DFT results

Q: What does HSE06@PBE give for Si3CO8 (C2/m) (at 12 GPa)?
A: The calculated bandgap is 5.1 eV.

Q: What does GLLB-SC give for BaSrHf2O6 (P4/mmm) (-2% biaxial strain in the (001) plane)?
A: The calculated bandgap is 6.6 eV.

Q: What does SCAN give for ordered Ge0.75Sn0.25O2 (P2/m)?
A: The calculated bandgap is 1.8 eV.

Q: What does GGA-PBE give for YAgO3 (P63cm)?
A: The calculated bandgap is 0.0 eV.

Q: What does GGA-PBEsol give for AuAg2Ga2 (Aea2)?
A: The calculated bandgap is 0.0 eV.

Task: estimate the GW (G0W0@PBE) result for aluminum nitride (F-43m).
Answer: calculated bandgap 4.7 eV
Experiment gives AlN (F-43m) a band gap of 5.34 eV (zincblende).

Task: estimate the GGA-PBEsol result for Ta4WC5 (I4/m) (+3% uniaxial strain along [001]).
Answer: calculated bandgap 0.0 eV

Task: estimate the GW (G0W0@PBE) result for MgScS2I (I-4m2).
Answer: calculated bandgap 3.8 eV

Task: estimate the GGA-PBE result for Zr6NbGeO16 (C2).
Answer: calculated bandgap 0.0 eV

Task: estimate the PBEsol+D3(BJ) result for ordered CdS0.8Te0.2 (R3m) (-1.5% uniaxial strain along [0001]).
Answer: calculated bandgap 0.0 eV
In experiments on CdS0.8Te0.2 (alloy), the optical gap is 2.0 eV (film, direct allowed transition, Tauc plot).

Task: estimate the DFT-LDA result for paraelectric LN (-1.5% biaxial strain in the (11-20) plane, other dimensions held).
Answer: calculated bandgap 2.5 eV
In experiments on unstrained LiNbO3 (R3c), the optical gap is 3.78 eV (single crystal, indirect, non-reduced crystal, optical absorption).

Q: What does GGA-PBEsol give for a sheet of Sc2BiSbSe4Te2 (-2% biaxial strain in its plane)?
A: The calculated bandgap is 1.1 eV.

Task: estimate the PBE+SOC result for Co2GaAl (P4/mmm) (+2% biaxial strain in the (110) plane, other dimensions held).
Answer: calculated bandgap 0.0 eV

Q: What does GGA-PBE give for Si3C2 (Cm) (+0.8% uniaxial strain along [010])?
A: The calculated bandgap is 0.0 eV.

Task: estimate the r²SCAN result for Cd3S2Se (Cm).
Answer: calculated bandgap 1.3 eV

Q: What does GGA-PBE give for Ba2Pd4PAs3 (P4mm) (+2% biaxial strain in the (110) plane)?
A: The calculated bandgap is 0.0 eV.